When Sr2AlSbTe5 [Cmc21, #36] is calculated with r2SCAN+rVV10, the valence-band separation E_v1 − E_v2 is 0.32 eV.